Simulation summary

Within rev-vdW-DF2, Mo(CO)6 adsorbed on Mo(321) with a precoverage of 6.6 CO nm⁻² (1.67 nm² of surface per periodic cell) (remark: an adsorbed state may be short-lived) is found to have a shortest bond from adsorbate Mo to surface Mo of 2.87 Å, a shortest bond from adsorbate C to surface Mo of 2.12 Å, a shortest bond from adsorbate O to surface Mo of 2.08 Å, a longest Mo-C bond length within the adsorbate of 2.23 Å and a longest C-O bond length within the adsorbate of 1.41 Å.